Within r²SCAN, Cd3 Cl4 F2 H12 I6 O3 (Cm) is found to have a calculated band gap of 2.6 eV. Pd1 S24 Sc24 Te11 (Pmmm) was studied in HSEsol, where its calculated band gap equals 1.2 eV. Within r²SCAN, Fe3 Ga1 Te2 (P6_3/mmc) is found to have a calculated band gap of 0.0 eV. LiLaYTiO5Cl (P4/nmm) was studied in HSE, where its calculated band gap equals 3.3 eV. Cl4 K1 Nd1 (P4/mmm) was studied in HSE (remark: 4f levels left out), where its calculated band gap equals 4.9 eV. Al1 C1 Li1 (P4/nmm) was studied in DD-r2SCANH, where its calculated band gap equals 2.8 eV. Experiment gives BiCrO3 (C2/c) a band gap of 2.7 eV (approximate value). Within HSE, orthorhombic BiCrO3 is found to have a calculated band gap of 3.3 eV. Within r2SCAN+rVV10, U4N7 (Fd-3m) is found to have a calculated band gap of 0.0 eV. As2 Be1 Si1 (P2_1) was studied in HSE, where its calculated band gap equals 1.4 eV. Within HSE06+D3, Ga1 H2 O4 Tl1 (P2_1/c) is found to have a calculated band gap of 2.8 eV. Mg2 N1 Zr2 (P-3m1) was studied in r²SCAN, where its calculated band gap equals 0.0 eV. Within HSE, Ca1 Na1 O4 Sb1 (Pnma) is found to have a calculated band gap of 4.0 eV. Ca2 Cs1 Li1 O10 Re2 (P2_1) was studied in HSE, where its calculated band gap equals 3.5 eV. BaSr2In4Se5 (P-3m1) was studied in r2SCAN+rVV10, where its calculated band gap equals 0.9 eV. Within r2SCANh, K1 Mo2 O5 (Immm) is found to have a calculated band gap of 0.0 eV. F12 Ga5 H6 O6 Tl1 (P-1) was studied in HSE, where its calculated band gap equals 4.5 eV. Within HSE, O4 Pt1 Sn1 (Pnma) is found to have a calculated band gap of 3.1 eV. Cu1 Mg3 S5 Y1 (P3m1) was studied in r²SCAN, where its calculated band gap equals 0.5 eV. Ag1 Ga7 Gd8 O24 (P1) was studied in HSE, where its calculated band gap equals 1.5 eV. Measurements on Ge1 Li2 S4 Sr1 (I-42m) find a band gap of 3.75 eV (tetragonal). Ge1 Li2 S4 Sr1 (I-42m) was studied in an optimally tuned hybrid with spin-orbit coupling, where its calculated band gap equals 4.0 eV. Within G0W0 with spin-orbit coupling, Cd1 Si1 Te3 (C222_1) is found to have a calculated band gap of 2.0 eV. Within r2SCAN+rVV10, Ca3 S1 Se1 Te1 (Imm2) is found to have a calculated band gap of 2.0 eV. Ca1 Mg1 O7 Si2 Sr1 (Cmm2) was studied in r²SCAN, where its calculated band gap equals 5.2 eV. B12 Be1 H12 (I4/mcm) was studied in HSE, where its calculated band gap equals 6.7 eV. Within HSE, Al8P2S9 (C2) is found to have a calculated band gap of 2.8 eV. Within r²SCAN, Ba2CuTaNb2O10 (P4/mmm) is found to have a calculated band gap of 1.1 eV. Within HSE, Al2 Ca3 P4 (C2/c) is found to have a calculated band gap of 1.9 eV. Ca11MgGa8Al3Si12AsN36 (P1) was studied in HSE, where its calculated band gap equals 3.6 eV. Within HSE, Mg39 O40 Pb1 (Fmmm) is found to have a calculated band gap of 3.9 eV. 2H-MoS2 was studied in HSE, where its calculated band gap equals 1.5 eV. Mg6Cd2S7Cl2 (Immm) was studied in HSE, where its calculated band gap equals 3.1 eV. Pd1 Pt2 Y1 (P4/mmm) was studied in LDA, where its calculated band gap equals 0.0 eV.